First-principles data

- Ag4TeSe5 (I4/m): DFT (PBEsol) formation energy from the elements -0.05 eV per atom